First-principles data

With r²SCAN, we obtain for Sm2ZnS2O14Te2 (P-1, No. 2) a shortest S–O distance of 1.47 angstrom, a shortest Te–O distance of 1.88 angstrom, a shortest Zn–O distance of 2.03 angstrom and a shortest Sm–O distance of 2.33 angstrom.
With r²SCAN, we obtain for YLa2Rb3O6 (C2/m, No. 12) a shortest Y–O distance of 2.33 angstrom, a shortest La–O distance of 2.46 angstrom and a shortest Rb–O distance of 2.92 angstrom.
With r²SCAN+rVV10, we obtain for LiCl5 (Cm, No. 8) a shortest Cl–Cl distance of 2.01 angstrom and a shortest Li–Cl distance of 2.30 angstrom.
Calculations on TlCdEu2 (Fm-3m, No. 225) with r²SCAN yield a shortest Eu–Cd distance of 3.40 angstrom and a shortest Eu–Tl distance of 3.40 angstrom.
With r²SCAN, we obtain for Hf2V3W (R-3m) a shortest V–W distance of 2.57 angstrom and a shortest Hf–V distance of 3.00 angstrom.
With r²SCAN, we obtain for AlFe6Ge (P4/mmm, No. 123) a shortest Fe–Al distance of 2.58 angstrom, a shortest Fe–Fe distance of 2.58 angstrom and a shortest Fe–Ge distance of 2.58 angstrom.
With r²SCAN, we obtain for ScMnLa2S5 (Cmc21, No. 36) a shortest Mn–S distance of 2.32 angstrom, a shortest Sc–S distance of 2.58 angstrom and a shortest La–S distance of 2.92 angstrom.
With r²SCAN, we obtain for PdSc2YO (P4/mmm, No. 123) a shortest Sc–O distance of 2.16 angstrom, a shortest Y–O distance of 2.38 angstrom and a shortest Y–Pd distance of 3.05 angstrom.
With r²SCAN+U, we obtain for IrCoCuO6 (P31c, No. 159) a shortest Co–O distance of 1.88 angstrom, a shortest Ir–O distance of 1.89 angstrom and a shortest Cu–O distance of 1.99 angstrom.
Calculations on TiCrN (P4/nmm, No. 129) with r²SCAN yield a shortest Cr–N distance of 1.96 angstrom and a shortest Ti–N distance of 2.06 angstrom.
With r²SCAN+rVV10, we obtain for SnTlK2Cl5 (Cmc21, No. 36) a shortest Sn–Cl distance of 2.57 angstrom, a shortest Tl–Cl distance of 2.86 angstrom and a shortest K–Cl distance of 3.11 angstrom.
With r²SCAN, we obtain for Y2Ni5B4 (C2/m) a shortest B–B distance of 1.68 angstrom, a shortest Ni–B distance of 2.00 angstrom and a shortest Y–B distance of 2.80 angstrom.